Compound & Symmetry & Method & Result \\
\hline
O8 Si1 Zr3 & I-42m & r2SCAN meta-GGA & high-frequency dielectric constant ε$_{∞}$ 4.62; lowest Γ-point optical vibrational wavenumber 131 cm⁻¹; highest optical phonon frequency for q → 0 including the nonanalytic term 926 cm⁻¹ \\
pyrochlore Sc$_{2}$Si$_{2}$O$_{7}$ & - & r2SCAN meta-GGA & high-frequency dielectric constant ε$_{∞}$ 4.11; lowest Γ-point optical vibrational wavenumber -27 cm⁻¹; highest optical phonon frequency for q → 0 including the nonanalytic term 881 cm⁻¹ \\
Nd2NiCoO6 & P21/c & HSE06, on the structure from r2SCAN & high-frequency dielectric constant ε$_{∞}$ 7.72 \\
Ba1 Cu1 Se3 Y1 & Cmcm & r2SCAN meta-GGA & high-frequency dielectric constant ε$_{∞}$ 6.76 \\
perovskite CaMnO$_{3}$ & Pnma & HSE06, on the structure from r2SCAN & high-frequency dielectric constant ε$_{∞}$ 6.89 \\
Cd1 Ge1 In2 N4 & Pmn2$_{1}$ & r2SCAN meta-GGA & high-frequency dielectric constant ε$_{∞}$ 7.20; lowest Γ-point optical vibrational wavenumber 86 cm⁻¹; highest optical phonon frequency for q → 0 including the nonanalytic term 724 cm⁻¹ \\
Cs3 F7 Sr2 & I4/mmm & r2SCAN meta-GGA & high-frequency dielectric constant ε$_{∞}$ 2.16; lowest Γ-point optical vibrational wavenumber 28 cm⁻¹; highest optical phonon frequency for q → 0 including the nonanalytic term 411 cm⁻¹ \\
α-La$_{2}$W$_{2}$O$_{9}$ & - & r2SCAN meta-GGA & high-frequency dielectric constant ε$_{∞}$ 4.54; lowest Γ-point optical vibrational wavenumber 64 cm⁻¹; highest optical phonon frequency for q → 0 including the nonanalytic term 921 cm⁻¹ \\
CaAlB3O7 & Cmme & r2SCAN meta-GGA & high-frequency dielectric constant ε$_{∞}$ 3.00; lowest Γ-point optical vibrational wavenumber 107 cm⁻¹; highest optical phonon frequency for q → 0 including the nonanalytic term 1400 cm⁻¹ \\
MnSc2O4 & Fd-3m & HSE06, on the structure from r2SCAN+U & high-frequency dielectric constant ε$_{∞}$ 3.83 \\
Zn2GeO4 & R-3 & HSE06 hybrid DFT & high-frequency dielectric constant ε$_{∞}$ 3.04; lowest Γ-point optical vibrational wavenumber 68 cm⁻¹; highest optical phonon frequency for q → 0 including the nonanalytic term 824 cm⁻¹ \\
O9 Sc2 Si3 & P6$_{3}$/mcm & r2SCAN meta-GGA & high-frequency dielectric constant ε$_{∞}$ 3.15; lowest Γ-point optical vibrational wavenumber 60 cm⁻¹; highest optical phonon frequency for q → 0 including the nonanalytic term 1185 cm⁻¹ \\